Calculated properties

[r2SCAN] Ti3Pd2PtGe2Si [Amm2, no. 38] (remark: doubtful: the average over energy may be far from the value at the Fermi level itself, and can even change the other way): density of states within about 0.4 eV of the Fermi level = 0.594 states/eV per atom
[PBEsol] HfTa7C8 [P2/m, no. 10], neutral vacancy on the Ta sublattice (site 2 of 5), 32-atom cell: density of states within about 0.4 eV of the Fermi level = 0.275 states/eV per atom